B1 AgBr | r2SCAN+rVV10 | formation energy per atom: -0.44 eV/atom [measured: formation enthalpy = -101 kJ/mol (298 K)]
Mn7Fe16O32 [P-1] | r2SCAN+U | largest local moment: 4.11 μ_B | magnetisation μ<sub>0M</sub>: 0.82 T | energetic preference for ferromagnetism over the lowest-lying alternative ordering: -200.2 meV per magnetic atom
SnNb2O6 [C2/c], (100) surface | DFT-r2SCAN | IP: 5.45 eV
hexagonal Rh<sub>4</sub>Ga<sub>2</sub>FeMnO<sub>12</sub> [P-6m2] | DFT-HSE06 | largest local moment: 3.76 μ_B | magnetisation μ<sub>0M</sub>: 0.00 T